First-principles data

At the r2SCAN+rVV10 level, the band of the symmetric As-H stretch of AsH2 bonded to Ge (one mode per cell) at the reacting site after the step AsH3(g) → AsH2* + H* (at the two atoms of one dimer (bare Ge and bare Ge)) on otherwise H-covered Si(001)-2×1 (2.4 nm² cell) (remark: the product may have lower forms) shows a band position (harmonic approximation) of 2151 1/cm, an anharmonic wavenumber ν̃_anh (Morse approximation) of 2073 1/cm and a harmonic frequency with H replaced by D of 1531 1/cm. According to rev-vdW-DF2, the band of the scissor of CH2 bonded to two C (one mode per cell) at the reacting site after the step O-H* + Ru(EtCp)(dmpd) → O-Ru(EtCp)* + Hdmpd (dmpd = 2,4-dimethylpentadienyl) on low-cristobalite SiO2(101) (single-silanol coverage: 4.9 nm⁻²) (cell area 1.6 nm²) (remark: such values missed their lab check in r2SCAN+rVV10; the product may have lower forms) has a band position (harmonic approximation) of 1415 1/cm.